DFT results

- MgPo (F-43m): PBEsol+SOC CBM effective mass 0.04 m₀
- Ga₄Al₂As₃P₃ (P3m1): WC CBM effective mass 0.10 m₀